r2SCAN+rVV10 run on alpha-cristobalite SiO2 (101) surface, single silanol coverage 4.9 /nm², reaction O-AlMe2* + H2O + H2O → O-AlMe(OH)* + CH4 + H2O (co-reactant's ligand exchange; following O-H* + AlMe3 → O-AlMe2* + CH4; the grafted Al is bonded to one O and one OH of the surface), 1.63 nm² slab cell finished: lower bound on the imaginary vibrational wavenumber of the transition state = 704 cm⁻¹